First-principles data

We ran ωB97M-V/SMD//B3LYP-D4 with no outer waters on [CrCl3(OH)(H2O)2]− in water (spin-3/2 octahedral complex) and found that its lowest Cr–Cl Wiberg bond index is 0.46, its greatest Wiberg index W(Cr–Cl) is 0.55, its WBO(Cr–OH) is 0.65, its minimum Cr–water Wiberg bond order is 0.22 and its largest Wiberg index between chromium and any aqua ligand is 0.25.

We ran r²SCAN+rVV10 on initially clean amorphous InGaZnO4 after adsorption of 0.9 HBr/nm² (lateral cell area of 1.16 nm²) (remark: from a provisional projection; one patch of a glass that a learned potential made) and found that its mean Br-Zn ICOHP for added Br bonded to 2 Zn is -1.61 eV and its average Br–Zn ICOBI of added Br atoms coordinated to 2 Zn is 0.27.

When the reaction [C8H18O3P]* + Ru(tmm)(CO)3 → [C8H18O3P]Ru(tmm)(CO)2* + CO (Ru(tmm)(CO)3 = tricarbonyl(trimethylenemethane)ruthenium) at a full inhibitor layer of octylphosphonic acid (bound by OctPO3H2 + OH* → PC8H18O3* + H2O; 0.7 per nm²) on methylated a-SiO2 representing SiOCH, with surface densities of 2.8 nm⁻² for Si-CH3 and 1.4 nm⁻² for OH (lateral cell area: 1.45 nm²) is calculated with ωB97M-V//r²SCAN+rVV10 (remark: not checked against measurements; one patch of a glass that a learned potential made; the separated products may be too high; the slab may have a lower form), the reaction energy from the separated reactants to the separated products is 0.86 eV.

We ran r²SCAN-D4//ωB97X-D3(BJ) on the gas-phase dissociative electron attachment e⁻ + Ti(NH2)2(NMe2)2 → Ti(NH2)(NMe2)2 + NH2⁻ (remark: not checked against measurements) and found that its 0 K thermochemical threshold energy is 3.22 eV.